Computed values

Crystal & Space group & Functional & Result \\
\hline
Ca$_3$PdSn$_3$Bi$_2$ & P-62m & r2SCAN+rVV10 & unscreened intraband plasma energy 4.31 eV; lowest bare plasma energy over all polarisations 3.63 eV; energy of the lowest plasmon mode 12.90 eV; opaque-surface solar absorptance α$_{sol}$ 44 %; visible light transmittance of a 10 nm film 27 %; bandwidth of hyperbolic dispersion 0.00 eV \\
CaAgScF$_6$ & P4$_2$nm & r2SCAN & bulk modulus K 67 GPa \\
Ba$_4$Ag$_4$Si$_2$Te$_9$ & Pbam & r2SCAN+rVV10 & average partial charge on silver by Bader partitioning 0.14 e; average partial charge on barium by Bader partitioning 1.42 e; average partial charge on silicon by Bader partitioning 0.70 e; average partial charge on tellurium by Bader partitioning -0.85 e \\
TiZn7 & R-3m & r2SCAN & ρλ product along the least favorable axis 21.6 ×10⁻¹⁶ Ω m² \\